LDA predicts that a sheet of GaSBr (Pmn21) (1 layer) has a cleavage energy of 0.27 J/m2.
r2SCAN-L gives a neutral Ar interstitial in Mg14AlSn (Amm2) (32-atom cell) a D(E) averaged from about 0.4 eV below to about 0.4 eV above EF of 0.382 states/eV per atom.
r²SCAN gives magnesium substituting for silicon (Mg_{Si}) in eulytite (bismuth orthosilicate) (on 1 of 6 sublattice sites) a net magnetic moment of the simulation cell (spin only) of 2 μ_B and a highest spin magnetic moment among all atomic sites of 0.129 μ_B.
r²SCAN gives a neutral vacant niobium site (Va_{Nb}) (site 1 of 5) in MoNb14Ta (P4/mmm) (calculated in a cell of 32 atoms) a D(E) averaged from about 0.4 eV below to about 0.4 eV above EF of 1.192 states/eV per atom.
N12 gives a neutral native nickel interstitial (Ni_{i}) in NiIrRa2O6 (Fm-3m) (calculated in a cell of 30 atoms) (remark: doubtful: the moment doesn't fit the electron count, so bands are partly filled on this k-mesh) a net magnetic moment of the simulation cell (spin only) of 4.898 μ_B and a highest spin magnetic moment among all atomic sites of 1.418 μ_B.
OFR2 gives Hf3Ti2Pt3 (P63/mcm) a D(E) averaged from about 0.4 eV below to about 0.4 eV above EF of 0.874 states/eV per atom.
r²SCAN predicts that AlZn2NaSeS3 (Cm) has an arithmetic mean of the Voigt and Reuss shear moduli of 21.55 GPa, an E_VRH of 57.75 GPa, a max. Γ phonon freq. (computed cell) of 438.8 cm^-1, a νH of 0.340, a polycrystalline longitudinal sound velocity of 5.118 km s⁻¹ and a polycrystalline transverse sound velocity of 2.522 km s⁻¹.
PBEsol+DMFT gives cubic FeBaO3 (Pm-3m) a largest screened d-shell local moment in the paramagnetic phase of 3.808 μ_B and a largest instantaneous d-shell magnetic moment of 3.963 μ_B.